HSE06 ΔSCF on r2SCAN+rVV10 geometries gives a C atom (bonded to H and 2 O) of intact adsorbed HCOOH on (001)-oriented monoclinic HfO2 after surface hydroxylation (7.6 × 10¹⁴ OH/cm² in bridging sites) (surface coverage 0.95 nm⁻²) (remark: its lab check passed, but had no case like this; at best metastable, as a reacted form is lower; less sure, as electrons probably drifted into a level that the hole pulls down) a core-level C 1s binding energy (from the vacuum level of the adsorbate-free surface, calibrated to one measured line) of 294.94 eV.